First-principles data

* MgCoO3 (R-3), (10-11) surface, 8.1 Å film: HISS highest spin moment of any atom 2.214 μB
* Cr₂Hf₃C₂N₃ (R3m, no. 160), sulfur dopant on a nitrogen site (site 1 of 3), on 1 of 12 sublattice sites: HSE06 hybrid DFT highest spin moment of any atom 2.603 μB